Calculated properties

MgHfZrPd [P4mm]; MS-PBEl; density of states N(E) averaged over approximately E_F ± 0.4 eV 0.569 states/eV per atom